[transition-state theory on RPBE with r²SCAN+rVV10's prefactor] a single W adatom on Nb(110) (remark: the same calculation in r2SCAN+rVV10 missed its lab check on barriers): k_hop per path along the easiest direction (T = 25 °C) = 2200 s⁻¹, k_hop per path along the easiest direction (T = 100 °C) = 130000 s⁻¹, k_hop per path along the easiest direction (T = 250 °C) = 1.4e+07 s⁻¹, k_hop per path along the easiest direction (T = 400 °C) = 1.8e+08 s⁻¹
[transition-state theory on PBEsol with r²SCAN+rVV10's prefactor] individual Pt atom on the (100) surface of W (remark: the same calculation in r2SCAN+rVV10 missed its lab check on barriers): k_hop per path along the easiest direction (T = 25 °C) = 8.4e-06 s⁻¹, k_hop per path along the easiest direction (T = 100 °C) = 0.025 s⁻¹, k_hop per path along the easiest direction (T = 250 °C) = 220 s⁻¹, k_hop per path along the easiest direction (T = 400 °C) = 35000 s⁻¹